Ga$_{2}$MgSe$_{3}$Te in P1, triclinic by DFT-HSE06 => calculated band-gap energy 2.6 eV
RaHfO3 in Pm-3m by DFT-HSE06 => calculated band-gap energy 5.2 eV